Calculated properties

| formula | space group | method | worst-axis ρ0λ [×10⁻¹⁶ Ω m²] |
|---|---|---|---|
| AuSn5P4 | I4/mmm | r²SCAN | 22.4 |
| HfPdSi | P-62m | r²SCAN | 60.9 |
| La3RuGa3Ge2 | P-62m | r²SCAN | 37.4 |
| Ti2RhIn | P4/mmm | r²SCAN | 23.6 |